Computed values

crystal; symmetry; case; method; remark; result
Si(111) with one Br bonded to every outermost Si atom; -; etch step (*Si)3SiBr + Br(g) → (*Si)2SiBr2 + *Si• (Br• breaking the Si-Si back bond), cell area 1.15 nm²; r2SCAN+rVV10; "not checked against measurements; without the halogen atom's spin-orbit coupling"; "adsorption energy of the unreacted molecule (negative = exothermic) -0.38 eV; ΔE_rxn (separated reactants → product, most favourable site found) 1.42 eV"
N2 adsorbed on amorphous SiO2 with 4.1 Si-CH3 per nm²; -; coverage 0.69 per nm², intact; r2SCAN+rVV10; one small patch, and a learned potential made the glass; "deformation energy of the surface 0.00 eV; energy cost of distorting the adsorbate from its free geometry to its adsorbed geometry 0.00 eV; E_int between the deformed adsorbate and surface -0.18 eV; nonlocal dispersion contribution to the adsorption energy -0.12 eV; ΔZPE of adsorption 0.01 eV; highest harmonic wavenumber of the adsorbate 2426 1/cm"
indium gallium zinc oxide (InGaZnO4); P2/m; Co_Ga, cation-ordered cell, minimum-energy defect configuration for every charge state; hybrid DFT (HSE06); "the spin is unsure; the supercell may bias an open shell's anisotropy; not checked against measurements"; "variation in defect formation energy with Fermi level at the top of the valence band, charge state +1, isotropic volume change of -1.5% -10 meV; variation in defect formation energy with Fermi level at the top of the valence band, charge state +1, isotropic volume change of +1.5% 9 meV; strain-induced shift in formation energy under -2% in-plane biaxial strain on (001), q = +1, EF = E_VBM 13 meV; strain-induced shift in formation energy under +2% in-plane biaxial strain on (001), q = +1, EF = E_VBM -15 meV; formation energy change ΔE_form at the VBM for defect charge +1 (uniaxial stress ∥ [100], -1% strain) 13 meV; formation energy change ΔE_form at the VBM for defect charge +1 (uniaxial stress ∥ [100], +1% strain) -15 meV"
Cl⁻ production by DEA to gas-phase SiCl3(NCO) with SiCl2(NCO) as the neutral fragment; -; -; ωB97M-V//ωB97X-D3(BJ); not checked against measurements; thermodynamic threshold (T = 0 K) 1.25 eV
Cu(s); Fm-3m; etch reaction Cu(s) + 2 Hhfac(g) → Cu(hfac)2(g) + H2(g); RPBE//r2SCAN+rVV10; only r2SCAN+rVV10 has a lab check's verdict; overall reaction energy, normalized per atom removed 0.99 eV
substitutional Ti at the Ir site 0.6 Å below the Si-terminated IrSi(011) surface; -; shortest axis b, longest axis c; rev-vdW-DF2; this method missed its lab check on pure metals; "formation energy of substitutional Ti on the Ir site (referenced to the elemental solids) 0.16 eV; E_segr from a like site at 3.5 Å depth to this site (negative if exothermic) 0.32 eV"
titanium mononitride (TiN); Fm-3m; surface step with line direction [011] on the (100) plane, stepped (9 -1 1) surface, terraces 13.4 Å across, non-reconstructed one-layer step, edge termination of second-lowest PBEsol formation energy with chemical potentials halfway between their limits, most undercoordinated atom Ti (3 neighbors), depleted in N by 0.5 atoms per repeat length relative to bulk and terraces; DFT-PBEsol; -; "drop in ledge energy per repeat length on geometry optimization 259 meV; total coordination deficit per step period relative to the terraces (r_cut = 2.53 Å) 2; unit cell length along the step edge 2.98 angstrom; h_step 2.11 angstrom"
monoclinic hafnium dioxide; -; Ru_Hf, most stable configuration of each charge state; DD-r2SCAN; "the supercell may bias an open shell's anisotropy; not checked against measurements"; "change in formation energy per unit tensile biaxial strain in the (001) plane for charge state -1 with the Fermi level at the valence band maximum 23 meV/%; formation energy change per unit tensile strain under [100] uniaxial stress, q = -1, EF at the valence band maximum -57 meV/%"
TiSi2; Fddd; Pt on Ti's site, with a the shortest axis and c the longest; PBEsol + defect scattering theory; not checked against measurements; Tr(Δρ0)/(3c) (c → 0) 36.2 μΩ cm per at.%
RuCp(CO)2Me/purge/HCOOH/purge sequence for thermal Ru ALD on Ru(0001); -; doses: 10 Pa for 2 s then 100 Pa for 10 s, with 5 s purges; a mean-field microkinetic model on rev-vdW-DF2 (worse than guessing on published processes); "this model missed its lab check; the model has no sink for the precursor's carbon, so any that stays limits growth; rests on which adsorbates are assumed to crowd each other; the precursor may go on decomposing, so the real window may end far lower; the film may be impure; near this end, the cycles swing, perhaps falsely, and their mean is taken"; ALD window lower temperature limit, 50–400 °C scan 400 °C
previously adsorbate-free (110) face of GaAs loaded with 8.9 HF per square nanometer; -; cell area 1.35 nm²; RPBE//r2SCAN+rVV10; r2SCAN+rVV10 missed its lab check on level shifts; change in the vacuum level from the unmodified surface, with potentials aligned deep in the slab 1.03 eV
H2PO4⁻-assisted hydrolysis of the Si–N bond in Si(NHSiH3)2(NH2)-NH2 (a silicon nitride cluster model) in aqueous solution; -; 3 added explicit waters, c(etchant) = 1 mol/L, along the associative path; r2SCAN-D4/SMD//B3LYP-D4; this method missed its lab check; "ΔG of the reactant complex vs. separated reactants (25 °C) 13.3 kJ/mol; first transition-state free energy referenced to the reactants at infinite separation (silicon–oxygen bond formation, 25 °C) 32.7 kJ/mol; ΔG for forming the first intermediate, an adduct, from the separate reactants at 25 °C -15.4 kJ/mol; G(TS2) − G(separated reactants) for H transfer at 25 °C 27.6 kJ/mol; G(INT2, adduct) − G(separated reactants) at 25 °C -31.5 kJ/mol; Gibbs free energy of TS3 (Si-O bond formation) relative to the separated reactants at 25 °C 12.9 kJ/mol"
lone nickel (Ni) atom on free-standing pristine graphene, lattice stretched 6% in both in-plane directions; -; -; RPBE on r2SCAN+rVV10 geometries; not checked against measurements; through-sheet diffusion barrier from where the atom lands 3.45 eV
Ge(110) surface with all other sites capped by H; -; band of the Ge-H stretch of GeH bonded to three Ge (2 modes per cell) at the reacting site before the step Si2H6(g) → Si2H5* + H* (at two bonded surface atoms (bare Ge and bare Ge)), simulation cell of 1.4 nm²; r2SCAN+rVV10; -; "avg. bond length (stretching bonds) 1.547 angstrom; longitudinal Cartesian force constant between the bonded atoms 14.5 eV/Å²"
nickel disilicide (NiSi2); Fm-3m; Ge_i; PBEsol + defect scattering theory; "not checked against measurements; the real crystal may never be dilute in its defects"; dρ_0/dc (c → 0) 10.1 μΩ cm per at.%
β-trisilicon tetranitride; P6_3/m; Zr_Si, charge 0, atom: Si with 4 N at 1.68 to 1.74 Å, 3.2 Å from the defect; HSE06 ΔSCF on r2SCAN geometries; "such values missed their lab check; the frozen core may make Si's shifts 10 to 20% too large"; Si 2p core-level shift relative to the perfect crystal -0.24 eV
pristine Mo(110); -; "reaction ZnEt2 → C4H9Zn* + H* (by C-H scission; ZnEt2 = diethylzinc) at a full inhibitor layer of (dimethylamino)trimethylsilane (bound by SiMe3(NMe2) → SiC5H14N* + ½ H2; 2.0 per nm²), 1.54 nm² supercell, gas pressure 10 Pa"; transition-state theory on r2SCAN+rVV10; "not checked against measurements; an unconfirmed saddle; the inhibitors move aside, over an unknown barrier; with estimated vibrations"; "activation energy for reaction out of the adsorbed state from the Arrhenius equation at 250 °C 0.43 eV; base-10 logarithm of the Arrhenius A factor for reaction from the adsorbed precursor state in s⁻¹ at 250 °C 13.2; log10 of the rate constant from the adsorbed state in s⁻¹ at 250 °C 9.0; decadic logarithm of the reaction probability per incident molecule at 250 °C 0.0"
interfacial Cl in the Rh(111)/Ta-TaN(0001) coincidence interface (Ta-terminated TaN, WC structure type); -; one solute per 1.00 nm² of interface, lattice-matched at 16:13 surface cells with a 13.9° twist, mismatch strain of 1.5% and 1.5% taken up by TaN; RPBE; "the same calculation in r2SCAN missed its lab check; an idealized interface, with no sites tried inside the TaN; the conductor would break within itself first"; Rice-Wang change in work of separation per solute atom, solute on the Rh fracture surface (negative if embrittling) -4.11 eV
a 5-layer stack of MoS2 in AbA BaB AcA CbC BcB stacking; -; sites lettered from the bottom, anions in capitals; r2SCAN+rVV10; -; cell parameter a (kept at the isolated-layer value) 3.171 angstrom
pristine W(110); -; "reaction Zr(NMe2)4 → C8H23N4Zr* + H* (by C-H scission; Zr(NMe2)4 = tetrakis(dimethylamido)zirconium) at a full inhibitor layer of (dimethylamino)trimethylsilane (bound by SiMe3(NMe2) → SiC5H14N* + ½ H2; 2.0 per nm²), less one molecule per cell,, 1.48 nm² supercell, gas pressure 10 Pa"; transition-state theory on optB88-vdW//r2SCAN+rVV10; "not checked against measurements; other bonds change too; with estimated vibrations"; "activation energy for reaction out of the adsorbed state from the Arrhenius equation at 250 °C 0.58 eV; log10 of the rate constant from the adsorbed state in s⁻¹ at 250 °C 7.5; log kb (base 10, backward reaction, s⁻¹) at 250 °C 1.9; decadic logarithm of the reaction probability per incident molecule at 250 °C 0.0"
clean m-ZrO2(-111); -; "F atom (in F5W; bonded to W; 2.6 Å above the adsorbate-free surface's top heavy atom; one of 2 alike) of reacted WF6 (split into F5W (on O and Zr) and F (on Zr)), surface concentration Γ = 0.75 nm⁻²"; r2SCAN ΔSCF on r2SCAN+rVV10 geometries; "its lab check passed, but had no case like this; other products may be lower"; F 1s BE (vs. E_vac of the adsorbate-free surface, one-point calibration to experiment) 689.72 eV
gas-phase dissociative ionization e⁻ + dmbd → CH3C(CH2)CCH2 + CH3⁺ + 2 e⁻; -; parent molecule: 2,3-dimethyl-1,3-butadiene; ωB97M-V//ωB97X-D3(BJ); -; thermodynamic threshold (T = 0 K) 13.57 eV
zinc-blende Si0.5Ge0.5; F-43m; P_Ge–v_Si, an ordered alloy, charge -2, spin 1/2, about Cs symmetry, nucleus: Ge with 3 Si at 2.42 to 2.47 Å, with the most spin, mean of 2 alike; r2SCAN on HSE06 geometries; -; atomic spin population (Voronoi partitioning) 0.194 electrons
cyclo[CH(SiI2)CHCHCHCH] adsorbed on Ni/Si-terminated NiSi(010) (axes b < a < c); -; -; r2SCAN+rVV10//rev-vdW-DF2; "the same calculation in rev-vdW-DF2 missed its lab check; a bond is so stretched that an adsorbate may be little more than its pieces"; formation energy relative to HI(g), SiH4(g), CH4(g) and H2(g) 1.53 eV
4H-carborundum; -; Ta_i, total magnetic moment 1 μB for q = +2 and 0 μB for q = +1; HISS; such values missed their lab check; "vertical luminescence energy for conduction-band electron capture, initial defect charge +2 1.29 eV; vertical electron photoionization energy of the defect in charge state +1 2.00 eV; vertical photoluminescence energy for hole capture at charge +1 1.68 eV; vertical optical ionization energy, hole to the valence band, initial charge state +2 2.39 eV"
amorphous In-Ga-Zn oxide (In:Ga:Zn = 1:2:1); -; In atom (bonded to 5 O at 2.08 to 2.20 Å), defect-free, quenched sample 3; HSE06 on r2SCAN geometries; "such values missed their lab check, which had only other elements; a learned potential made the glass; the sign means little, as η is near 1"; ¹¹⁵In nuclear quadrupole coupling constant (C_Q) 178 MHz
aqueous cleavage of the Si-N bond of Si(OH)2-NH in the ring Si(OH)2NH(SiH2NH)2 (a cluster model of silicon nitride) by F⁻; -; 3 added explicit waters, c(etchant) = 1 mol/L, along the associative path; LC-ωPBE-D3(BJ)/SMD//B3LYP-D4; "this method missed its lab check; in ωB97M-V/SMD it lies below a neighboring minimum, so is no barrier from that side"; Gibbs free energy change from the isolated reactants to the third transition state (coupled Si-N cleavage and H transfer) at 25 °C 68.3 kJ/mol
the gas-phase dissociative electron attachment e⁻ + RhCp(CO)(NMe3) → RhCp(NMe3)⁻ + CO; -; -; B2GP-PLYP-D3(BJ)//ωB97X-D3(BJ); "not checked against measurements; the double hybrid and the other functionals disagree; a ground state's spin is unsure; spin-contaminated; an electronic state is unsure"; thermodynamic threshold (T = 0 K) 3.13 eV
gaseous W(OMe)2; -; name: dimethoxotungsten; ωB97M-V//ωB97X-D3(BJ); "not checked against measurements; a ground state's spin is unsure; the ion is at best metastable"; adiabatic electron affinity (AEA) -0.01 eV